Al3As2Sb (No. 156), +0.75% uniaxial deformation along [0001] | PET-MAD-S 1.6 (machine-learned potential) | strain energy Es 0.484 meV per atom | σ (uniaxial, tension positive) 0.838 GPa